Formula	Space group	System	Theory	Result
CoRh2Pt	I-4m2	-	SevenNet-0 (machine-learned potential)	wavenumber of the lowest-lying optical phonon at the Brillouin zone centre (negative if imaginary) 111.5 cm^-1
MgCd3Zn3Se7	R3m, no. 160	-	PET-OMat-S (machine-learned potential)	wavenumber of the lowest-lying optical phonon at the Brillouin zone centre (negative if imaginary) 21.70 cm^-1; κ_l,avg (300 K) 4.555 W/(m K); κ_ph(300 K) perpendicular to the c axis 4.756 W/(m K); c-axis phonon thermal conductivity κ_ph at T = 300 K 4.154 W/(m K); average lattice thermal conductivity of the isotopically pure crystal at 300 K 4.666 W/(m K)
ordered Sn0.75Ge0.25S0.5Se1.5	P3m1, no. 156	+1.6% (0001) biaxial strain, out-of-plane dimension fixed	r2SCAN+D3(BJ)	wavenumber of the lowest-lying optical phonon at the Brillouin zone centre (negative if imaginary) 14.92 cm^-1
Sc2Ru3Pt	R-3m, no. 166	-	SevenNet-l3i5 (machine-learned potential)	wavenumber of the lowest-lying optical phonon at the Brillouin zone centre (negative if imaginary) 44.22 cm^-1
InGa5P3As3	P3m1	-	r2SCAN	wavenumber of the lowest-lying optical phonon at the Brillouin zone centre (negative if imaginary) 37.24 cm^-1; κ_l,avg (300 K) 23.52 W/(m K); κ_ph(300 K) perpendicular to the c axis 27.86 W/(m K); average lattice thermal conductivity of the isotopically pure crystal at 300 K 24.04 W/(m K)
PtPd6Ag	Fm-3m, no. 225	-	HSE06	wavenumber of the lowest-lying optical phonon at the Brillouin zone centre (negative if imaginary) 94.51 cm^-1
PNO2H6	C2/m, no. 12	-	rVV10	wavenumber of the lowest-lying optical phonon at the Brillouin zone centre (negative if imaginary) -663.8 cm^-1
Li2PbGeTe4	I-42m, no. 121	-	PBEsol	wavenumber of the lowest-lying optical phonon at the Brillouin zone centre (negative if imaginary) -27.78 cm^-1
perovskite LaLuO3	-	+1% axial strain in the [100] direction	PBEsol	wavenumber of the lowest-lying optical phonon at the Brillouin zone centre (negative if imaginary) 71.47 cm^-1; mean clamped-ion dielectric constant 4.778; mean long-wavelength refractive index 2.186
ScV2B6	P6/mmm	-	PET-OMat-S (machine-learned potential)	wavenumber of the lowest-lying optical phonon at the Brillouin zone centre (negative if imaginary) 275.8 cm^-1
LaYGaSi	F-43m, no. 216	-	PBEsol	wavenumber of the lowest-lying optical phonon at the Brillouin zone centre (negative if imaginary) 135.1 cm^-1
Sc2Co3Ga	R-3m	at 5 GPa	PBEsol	wavenumber of the lowest-lying optical phonon at the Brillouin zone centre (negative if imaginary) 109.6 cm^-1
Pd4PtAg4	I4/mmm	-	r2SCAN	wavenumber of the lowest-lying optical phonon at the Brillouin zone centre (negative if imaginary) 100.9 cm^-1
Rb4RuO4	C2/m, no. 12	[100], [010] shear strain component = +2.25%	HSE06	wavenumber of the lowest-lying optical phonon at the Brillouin zone centre (negative if imaginary) 71.20 cm^-1
Ru2Al3	I4/mmm, no. 139	ε_biax = -4.5% in the (110) plane	PBEsol	wavenumber of the lowest-lying optical phonon at the Brillouin zone centre (negative if imaginary) 134.9 cm^-1
Mg2Sc2Cu	I4/mmm	-1% uniaxial strain along [100]	SevenNet-0 (machine-learned potential)	wavenumber of the lowest-lying optical phonon at the Brillouin zone centre (negative if imaginary) 94.65 cm^-1
WPdNi2Ge2	P4mm, no. 99	-	r2SCAN	wavenumber of the lowest-lying optical phonon at the Brillouin zone centre (negative if imaginary) 88.03 cm^-1
Ca2ZnSn	P4/mmm	-	PET-OMat-S (machine-learned potential)	wavenumber of the lowest-lying optical phonon at the Brillouin zone centre (negative if imaginary) 30.14 cm^-1
AlPOS3	P1, no. 1	-	MACE-MPA-0 (machine-learned potential)	wavenumber of the lowest-lying optical phonon at the Brillouin zone centre (negative if imaginary) 77.53 cm^-1
Ta5Cr	P4/mmm, no. 123	-	PBEsol	wavenumber of the lowest-lying optical phonon at the Brillouin zone centre (negative if imaginary) 45.37 cm^-1
ordered K0.5Na0.5InSi	P4mm, no. 99	-	PET-OMat-S (machine-learned potential)	wavenumber of the lowest-lying optical phonon at the Brillouin zone centre (negative if imaginary) 76.97 cm^-1
ordered GaP0.2As0.6Sb0.2	R3m, no. 160	-	PBEsol	wavenumber of the lowest-lying optical phonon at the Brillouin zone centre (negative if imaginary) 37.84 cm^-1
In2Ga2AsSbP2	Pm	at 2 GPa	PBEsol	wavenumber of the lowest-lying optical phonon at the Brillouin zone centre (negative if imaginary) 38.02 cm^-1
ZrAuIn	F-43m, no. 216	-	PBEsol	wavenumber of the lowest-lying optical phonon at the Brillouin zone centre (negative if imaginary) 156.3 cm^-1
MgNbOsGa	F-43m, no. 216	-	r2SCAN	wavenumber of the lowest-lying optical phonon at the Brillouin zone centre (negative if imaginary) 161.6 cm^-1
ordered Hg0.25Cd0.75S0.5Se0.5	R3m, no. 160	-	HSE06	wavenumber of the lowest-lying optical phonon at the Brillouin zone centre (negative if imaginary) 25.00 cm^-1
CaIr2Ge2	I4/mmm, no. 139	-	MACE-MPA-0 (machine-learned potential)	wavenumber of the lowest-lying optical phonon at the Brillouin zone centre (negative if imaginary) 96.60 cm^-1
Ti4AuSnC2	P-6m2, no. 187	-	PET-OMAD-S (machine-learned potential)	wavenumber of the lowest-lying optical phonon at the Brillouin zone centre (negative if imaginary) 62.52 cm^-1
clinocervantite (SbO2)	-	-	r2SCAN	wavenumber of the lowest-lying optical phonon at the Brillouin zone centre (negative if imaginary) 88.73 cm^-1; κ_l,avg (300 K) 10.82 W/(m K); average lattice thermal conductivity of the isotopically pure crystal at 300 K 10.86 W/(m K)
TaRu5	Cmmm, no. 65	using the TaNi5 cell parameters	PET-OMat-S (machine-learned potential)	wavenumber of the lowest-lying optical phonon at the Brillouin zone centre (negative if imaginary) 173.1 cm^-1
HfV2B6	P6/mmm, no. 191	-	PBEsol	wavenumber of the lowest-lying optical phonon at the Brillouin zone centre (negative if imaginary) 242.1 cm^-1; phonon-induced electrical resistivity parallel to the basal plane at 300 K 10.46 μΩ·cm; phonon contribution to the c-axis resistivity at 300 K 8.788 μΩ·cm; λ 0.278; electron MFP at 300 K 10.59 nm
TlAsS2	R3m	-	PBEsol	wavenumber of the lowest-lying optical phonon at the Brillouin zone centre (negative if imaginary) 49.31 cm^-1